Simulation summary

We ran r²SCAN with independent particles and HSE06's gap, at long wavelengths on Mg2KCsF6 (Fm-3m, No. 225) (gap: HSE06, wavelength: 589, thickness: 500) and found that its n(0) (IPA) is 1.48 and its static birefringence Δn (IPA) is 0.000.

When calcite-type AlBO3 (R-3c) (gap: HSE06, wavelength: 193, thickness: 500) is calculated with r²SCAN with independent particles and HSE06's gap, at long wavelengths, the n(0) (IPA) is 1.71 and the static birefringence Δn (IPA) is 0.067.

When BaCu2S2 (C2/m) (gap: HSE06, wavelength: 589, thickness: 500) is calculated with r²SCAN with independent particles and HSE06's gap, at long wavelengths, the n(0) (IPA) is 2.56 and the static birefringence Δn (IPA) is 0.184.

We ran r²SCAN+rVV10 with independent particles and HSE06's gap, at long wavelengths on AlScCO (P6_3mc, No. 186) (gap: HSE06, wavelength: 589, thickness: 500) and found that its n(0) (IPA) is 2.55 and its static birefringence Δn (IPA) is 0.213.

When Sr3BN3 (P4/mmm, No. 123) (gap: HSE06, wavelength: 589, thickness: 500) is calculated with r²SCAN with independent particles and HSE06's gap, at long wavelengths, the n(0) (IPA) is 2.24 and the static birefringence Δn (IPA) is 0.507.

When Hf11CaRb2N16 (P-3m1, No. 164) (gap: HSE06, wavelength: 589, thickness: 500) is calculated with r²SCAN with independent particles and HSE06's gap, at long wavelengths, the n(0) (IPA) is 2.52 and the static birefringence Δn (IPA) is 0.272.